Computed values

Crystal; Symmetry; Case; Functional; Result
hexagonal BaSmO(BO₃); P-6m2; -; r2SCAN; density 5.78 g/cm³
LiAu2PS4; I222; -; r2SCAN+D4; "lowest optical vibration at Γ 44 cm⁻¹; highest vibration at Γ, with the longitudinal shift 545 cm⁻¹"
tetragonal NaCdP; P4/nmm; -; r2SCAN+rVV10; net magnetic moment 0.00 μB per atom
rhombohedral Ca₂Pt₃O₈; R-3m; temperature: 300; Boltzmann equation in PET-MAD, on a structure that the potential relaxed and DFT didn't; "mean lattice thermal conductivity at 300 K by the Boltzmann equation in a learned potential 21.79 W/(m K); lattice thermal conductivity in its best direction at 300 K by the Boltzmann equation in a learned potential 25.95 W/(m K); lattice thermal conductivity in its worst direction at 300 K by the Boltzmann equation in a learned potential 13.46 W/(m K); ratio of the best direction's lattice thermal conductivity to the worst's at 300 K by the Boltzmann equation in a learned potential 1.93; mean lattice thermal conductivity with one isotope of each element at 300 K by the Boltzmann equation in a learned potential 22.00 W/(m K); mean width of the phonons, as a share of their frequency, at 300 K by the Boltzmann equation in a learned potential 0.8 %"
monoclinic Li₂TmCuO₄; C2/m; -; a learned potential; height above the crystal of the lowest other structure that a search finds, as a learned potential alone relaxes both -32 meV per atom
orthorhombic SrSeS; Ima2; -; a calculation of effective masses (r2SCAN on HSE06+D3's structure, without spin-orbit coupling); "mean hole mass in r2SCAN 0.51 mₑ; density-of-states mass of the electrons 2.06 mₑ; electron mass in the lightest direction 0.38 mₑ; electron mass in the heaviest direction 1.88 mₑ; electrons' distance to the next band at their edge 0.94 eV; density-of-states mass of the holes 0.63 mₑ"
HgCdSiTe4; I-4; -; GW (G₀W₀@r2SCAN); calculated band gap 1.88 eV
orthorhombic GaBF₄; Pbcn; -; r2SCAN+rVV10; "density 3.15 g/cm³; cohesive energy 4.78 eV/atom"
tetragonal Pd₂PtTl; I4/mmm; -; anisotropic Eliashberg theory in r2SCAN; superconducting temperature by anisotropic Eliashberg theory in r2SCAN 0.0 K
BaRh3Ga2; P6/mmm; -; r2SCAN; volume 18.3 Å³ per atom
monoclinic KLiMoO₄; Cc; -; r2SCAN; volume 16.6 Å³ per atom
monoclinic NaAgSnO₃; C2/m; -; r2SCAN; calculated band gap 0.62 eV
orthorhombic CsInF₄; Amm2; -; PBEsol; formation energy -2.65 eV per atom
monoclinic TlBa₂PaO₆; C2/m; -; r2SCAN; volume 16.6 Å³ per atom
monoclinic TlBr₂F; C2/m; -; r2SCAN+rVV10; volume 29.3 Å³ per atom
hexagonal Li₃MgB₄; P-6m2; -; linear response in r2SCAN; electron-phonon coupling λ 0.54